Simulation summary

compound & space group & system & theory & remark & log10 of the net-transport (not tracer) diffusivity of whole formula units in cm²/s at 100 °C (along c) & log10 of the net-transport (not tracer) diffusivity of whole formula units in cm²/s at 300 °C (along c) & log10 of the net-transport (not tracer) diffusivity of whole formula units in cm²/s at 400 °C (along c) \\
\hline
Pd$_{2}$Si & P$\bar{6}$2m & 0.2 at% Pd above stoichiometry & PBEsol + transition-state theory with r2SCAN vibrations & the same calculation in r2SCAN missed its lab check on diffusion in compounds; the vibrations may not be converged with the k-points; may not be converged with the cell's size; the crystal distorts easily, so it may depend on the cell; may be far off, as the crystal is nearly unstable; a lower path may exist & -14.7 & -11.5 & -10.7 \\